Computed values

formula  symmetry  case  theory  remark  conduction-band effective mass [mₑ]
Pb4H6Cl10Si4  P-1  -3.6% uniaxial strain along [100], other dimensions held  HSE06+D3(BJ)  -  0.93
C16H6Cl2N4  #14  pressurized to 1 GPa  HSE06+D3(BJ)  doubtful: the cell may not be fully relaxed  2.08